DFT results

With HSE, we obtain for the (001) surface plane of zirconium dodecaboride (ZrB₁₂) (Fm-3m) (3.7 Å thick layer) a calculated band gap of 0.00 eV. In the lab, bulk ZrB12 (Fm-3m) shows a band gap of 0 eV (a metal, no gap). Calculations on ZrCuGa (F-43m) with rev-vdW-DF2 yield a density of states within about 0.4 eV of the Fermi level of 0.223 states/eV per atom. With r²SCAN, we obtain for a neutral La vacancy (site 4 of 5) in MgLa12In3 (P4/mmm) (32-atom cell) a density of states within about 0.4 eV of the Fermi level of 1.239 states/eV per atom. Calculations on the Ag₅SnSe₆ (010) surface (C2/m) (17.3 Å thick layer) with HSE yield a calculated band gap of 0.00 eV. Calculations on In₃GaSe₃S (Pm) with LDA yield a calculated band gap of 0.35 eV. With r2SCAN+rVV10, we obtain for the Ru₅Ni₃ (11-20) surface (P-6m2) (5.3 Å thick layer) a density of states within about 0.2 eV of the Fermi level of 1.585 states/eV per atom. With BEEF-vdW, we obtain for VGeO₄ (I-4) a largest spin moment on one atom of 0.915 μB. With HSEsol, we obtain for a (001) surface slab of BaMg₂Au (film thickness ~13 Å, plane indexed on the ordered lattice, In replacing the outermost Mg atoms) a calculated band gap of 0.00 eV. With MACE-MPA-0 (machine-learned potential), we obtain for Pb substituting for Sn (site 1 of 2) in LaRh4Sn6 (I-42m) (1 in 18) a substitution energy of 0.72 eV. With GAM, we obtain for a 2D sheet of silver tetrachloroaurate (AgAuCl₄) an ionization potential of 6.98 eV. Calculations on Zn13Al2 (R-3m) with HSE yield a density of states within about 0.4 eV of the Fermi level of 0.255 states/eV per atom. Calculations on the (11-20) surface of Ru5Rh (P-6m2) (6.7 Å film) with SOGGA yield a calculated band gap of 0.00 eV. Calculations on Mg₄IrPtIn₂ (P-6m2) with LDA (remark: doubtful: it includes the strain energy of another functional's geometry) yield a formation energy of -0.43 eV per atom. Calculations on Y₂Au₂Zn₃ (C2/m) with r²SCAN yield a formation energy of -0.64 eV per atom. Calculations on the MgHg₂S₃ (010) surface (Imm2) (6.1 Å thick layer) with HISS yield a calculated band gap of 2.89 eV. Calculations on a neutral Sr interstitial in SrSe2 (C2/c) (24-atom cell) with r²SCAN yield a largest shift of a host atom of 0.889 Å. With PET-MAD-S 1.6 (machine-learned potential), we obtain for the Nb₃MoCN₂ (100) surface (Immm) (6.5 Å thick layer) a surface energy of 1.63 J/m². Calculations on a neutral N-site vacancy (V_N) (site 3 of 3) in K₂FeCuC₆N₆ (P-1) (calculated in a cell of 32 atoms) with MS0 yield a net spin moment of the cell of 1 μB and a largest spin moment on one atom of 0.665 μB. Calculations on Hf₂Ti₃CN₄ (I4mm) with GGA-PBEsol yield a density of states within about 0.2 eV of the Fermi level of 0.362 states/eV per atom, a shear modulus (Hill average) of 184.4 GPa, a Young's modulus (Hill average) of 451.8 GPa, an elastic constant C11 of 520.1 GPa, an elastic constant C12 of 211.1 GPa and an elastic constant C13 of 112.9 GPa. With GGA-PBEsol, we obtain for an Ag substitutional on Mg (Ag_Mg) in MgCd₂HgS₄ (I-42m) (1 in every 4 substituted) a substitution energy of 3.41 eV. With r²SCAN, we obtain for alpha-dilithium oxide a lattice constant a of 4.572 Å. Experiment gives it a = 4.57 Å (room temperature or extrapolated to static limit). Calculations on Au₂InSn₃ (P-6m2) with r²SCAN yield a lattice constant a of 4.371 Å and a lattice constant c of 18.15 Å. With LDA, we obtain for the (001) surface of Ag4SnSe5 (I4/m) (10.9 Å film) a density of states within about 0.2 eV of the Fermi level of 0.432 states/eV per atom. With r²SCAN, we obtain for a neutral H-site vacancy (V_H) in RbAlSbH (R3m) (calculated in a cell of 32 atoms) a mean outward shift of the defect site's first shell of neighbours of -0.028 Å and a largest shift of a host atom of 0.028 Å.